| compound | space group | method | result |
|---|---|---|---|
| Sc3Au2Sn3 | P-62m | r²SCAN | plasma frequency 3.94 eV; rms Fermi velocity 4.71 ×10⁵ m/s; resistivity times mean free path 16.5 ×10⁻¹⁶ Ω m²; lowest plasma frequency 3.43 eV; highest plasma frequency 4.78 eV; resistivity times mean free path along best axis 12.0 ×10⁻¹⁶ Ω m² |
| Ba6Co2ON6 | R-3 | r²SCAN | plasma frequency 0.78 eV; rms Fermi velocity 1.26 ×10⁵ m/s; resistivity times mean free path 111 ×10⁻¹⁶ Ω m²; lowest plasma frequency 0.45 eV; highest plasma frequency 0.89 eV; resistivity times mean free path along best axis 86.5 ×10⁻¹⁶ Ω m² |
| Al1 Ga6 Zn1 | Amm2 | r²SCAN | plasma frequency 8.98 eV; rms Fermi velocity 13.6 ×10⁵ m/s; resistivity times mean free path 8.83 ×10⁻¹⁶ Ω m²; lowest plasma frequency 8.14 eV; highest plasma frequency 10.43 eV; resistivity times mean free path along best axis 6.81 ×10⁻¹⁶ Ω m² |
| Mg2PtAu | P4/mmm | r²SCAN | plasma frequency 7.29 eV; rms Fermi velocity 10.4 ×10⁵ m/s; resistivity times mean free path 10.4 ×10⁻¹⁶ Ω m²; lowest plasma frequency 6.86 eV; highest plasma frequency 8.09 eV; resistivity times mean free path along best axis 9.62 ×10⁻¹⁶ Ω m² |
| P2 Pd2 Sr1 Y1 | P-3m1 | r²SCAN | plasma frequency 3.91 eV; rms Fermi velocity 7.65 ×10⁵ m/s; resistivity times mean free path 25.1 ×10⁻¹⁶ Ω m²; lowest plasma frequency 0.51 eV; highest plasma frequency 4.77 eV; resistivity times mean free path along best axis 16.8 ×10⁻¹⁶ Ω m² |
| S4 Ta1 Zr1 | P2/m | r2SCAN+rVV10 | plasma frequency 3.40 eV; rms Fermi velocity 5.11 ×10⁵ m/s; resistivity times mean free path 22.4 ×10⁻¹⁶ Ω m²; lowest plasma frequency 1.09 eV; highest plasma frequency 4.38 eV; resistivity times mean free path along best axis 14.1 ×10⁻¹⁶ Ω m² |
| Al2 Ir2 La1 | P4/nmm | r²SCAN | plasma frequency 3.85 eV; rms Fermi velocity 5.12 ×10⁵ m/s; resistivity times mean free path 17.5 ×10⁻¹⁶ Ω m²; lowest plasma frequency 3.32 eV; highest plasma frequency 4.08 eV; resistivity times mean free path along best axis 15.3 ×10⁻¹⁶ Ω m² |
| SrCo4Ge6 | I-42m | r²SCAN | plasma frequency 2.49 eV; rms Fermi velocity 3.07 ×10⁵ m/s; resistivity times mean free path 27.1 ×10⁻¹⁶ Ω m²; lowest plasma frequency 1.51 eV; highest plasma frequency 2.86 eV; resistivity times mean free path along best axis 21.2 ×10⁻¹⁶ Ω m² |
| Co3 Pt12 Zn1 | P4/mmm | r²SCAN | plasma frequency 5.17 eV; rms Fermi velocity 4.27 ×10⁵ m/s; resistivity times mean free path 8.69 ×10⁻¹⁶ Ω m²; lowest plasma frequency 4.93 eV; highest plasma frequency 5.28 eV; resistivity times mean free path along best axis 8.42 ×10⁻¹⁶ Ω m² |
| Co1 Si1 Y1 | P4/nmm | r²SCAN | plasma frequency 2.26 eV; rms Fermi velocity 2.80 ×10⁵ m/s; resistivity times mean free path 30.0 ×10⁻¹⁶ Ω m²; lowest plasma frequency 1.65 eV; highest plasma frequency 2.50 eV; resistivity times mean free path along best axis 24.6 ×10⁻¹⁶ Ω m² |
| Ge3 Ir2 Ni1 | R-3c | r²SCAN | plasma frequency 5.35 eV; rms Fermi velocity 6.86 ×10⁵ m/s; resistivity times mean free path 12.4 ×10⁻¹⁶ Ω m²; lowest plasma frequency 4.44 eV; highest plasma frequency 5.75 eV; resistivity times mean free path along best axis 11.0 ×10⁻¹⁶ Ω m² |
| Ba1 Ca1 In2 Rh1 | P4/mmm | r²SCAN | plasma frequency 2.75 eV; rms Fermi velocity 3.57 ×10⁵ m/s; resistivity times mean free path 25.4 ×10⁻¹⁶ Ω m²; lowest plasma frequency 2.70 eV; highest plasma frequency 2.77 eV; resistivity times mean free path along best axis 24.7 ×10⁻¹⁶ Ω m² |
| Fe1 Ga3 Sr1 | Pm-3m | r²SCAN | plasma frequency 2.22 eV; rms Fermi velocity 3.01 ×10⁵ m/s; resistivity times mean free path 31.4 ×10⁻¹⁶ Ω m² |
| Li7Pb2 | P-3m1 | r²SCAN | plasma frequency 3.71 eV; rms Fermi velocity 6.62 ×10⁵ m/s; resistivity times mean free path 24.7 ×10⁻¹⁶ Ω m²; lowest plasma frequency 2.62 eV; highest plasma frequency 4.15 eV; resistivity times mean free path along best axis 20.3 ×10⁻¹⁶ Ω m² |
| La3IrPd | P-1 | r²SCAN | plasma frequency 2.31 eV; rms Fermi velocity 2.56 ×10⁵ m/s; resistivity times mean free path 25.6 ×10⁻¹⁶ Ω m²; lowest plasma frequency 2.03 eV; highest plasma frequency 2.57 eV; resistivity times mean free path along best axis 20.8 ×10⁻¹⁶ Ω m² |
| Ba2Ir3CuSn4 | P-4m2 | r²SCAN | plasma frequency 3.61 eV; rms Fermi velocity 4.14 ×10⁵ m/s; resistivity times mean free path 16.7 ×10⁻¹⁶ Ω m²; lowest plasma frequency 1.96 eV; highest plasma frequency 4.19 eV; resistivity times mean free path along best axis 12.5 ×10⁻¹⁶ Ω m² |
| Ag1 Pd1 Sb2 Sr1 | P4/nmm | r²SCAN | plasma frequency 3.60 eV; rms Fermi velocity 6.18 ×10⁵ m/s; resistivity times mean free path 24.7 ×10⁻¹⁶ Ω m²; lowest plasma frequency 2.59 eV; highest plasma frequency 4.01 eV; resistivity times mean free path along best axis 20.3 ×10⁻¹⁶ Ω m² |
| AuTeSe4 | C2/m | r2SCAN+rVV10 | plasma frequency 2.67 eV; rms Fermi velocity 4.19 ×10⁵ m/s; resistivity times mean free path 30.4 ×10⁻¹⁶ Ω m²; lowest plasma frequency 2.07 eV; highest plasma frequency 3.07 eV; resistivity times mean free path along best axis 23.3 ×10⁻¹⁶ Ω m² |
| Y2Pd6P3 | P-62m | r²SCAN | plasma frequency 3.18 eV; rms Fermi velocity 4.05 ×10⁵ m/s; resistivity times mean free path 20.7 ×10⁻¹⁶ Ω m²; lowest plasma frequency 2.93 eV; highest plasma frequency 3.63 eV; resistivity times mean free path along best axis 16.0 ×10⁻¹⁶ Ω m² |
| Nb6PdPt | I4/mmm | r²SCAN | plasma frequency 4.27 eV; rms Fermi velocity 3.36 ×10⁵ m/s; resistivity times mean free path 10.5 ×10⁻¹⁶ Ω m²; lowest plasma frequency 4.12 eV; highest plasma frequency 4.34 eV; resistivity times mean free path along best axis 9.88 ×10⁻¹⁶ Ω m² |
| La1 Pd4 S2 | P4_2/mnm | r²SCAN | plasma frequency 2.58 eV; rms Fermi velocity 3.11 ×10⁵ m/s; resistivity times mean free path 25.2 ×10⁻¹⁶ Ω m²; lowest plasma frequency 1.91 eV; highest plasma frequency 3.56 eV; resistivity times mean free path along best axis 14.5 ×10⁻¹⁶ Ω m² |
| Ag4 Al6 Ca1 | P-6m2 | r²SCAN | plasma frequency 4.70 eV; rms Fermi velocity 6.84 ×10⁵ m/s; resistivity times mean free path 18.4 ×10⁻¹⁶ Ω m²; lowest plasma frequency 4.12 eV; highest plasma frequency 5.67 eV; resistivity times mean free path along best axis 13.9 ×10⁻¹⁶ Ω m² |
| Cr1 Ir2 | Pnma | r²SCAN | plasma frequency 3.00 eV; rms Fermi velocity 3.43 ×10⁵ m/s; resistivity times mean free path 20.7 ×10⁻¹⁶ Ω m²; lowest plasma frequency 2.62 eV; highest plasma frequency 3.29 eV; resistivity times mean free path along best axis 15.9 ×10⁻¹⁶ Ω m² |
| Fe1 Ni6 V1 | P4/mmm | r²SCAN | plasma frequency 2.13 eV; rms Fermi velocity 2.33 ×10⁵ m/s; resistivity times mean free path 31.5 ×10⁻¹⁶ Ω m²; lowest plasma frequency 1.56 eV; highest plasma frequency 2.36 eV; resistivity times mean free path along best axis 25.2 ×10⁻¹⁶ Ω m² |